Computed values

[r2SCAN + transition-state theory with a kT/h prefactor] a Si dangling bond (backed by two O and one Si) near the interface of SiO2 on Si(110), 1.4 Å into the amorphous SiO2 from interface 1, total charge 0, reaction: Si• + HCl → Si-Cl + H (remark: one path at one site in one model; not checked against measurements): log10 of the zero-point-corrected forward rate per second (at 125 °C) = 6.9, log10 of the zero-point-corrected forward rate per second (at 400 °C) = 9.6, log10 of the zero-point-corrected reverse rate per second (at 125 °C) = 4.5, log10 of the zero-point-corrected reverse rate per second (at 400 °C) = 8.2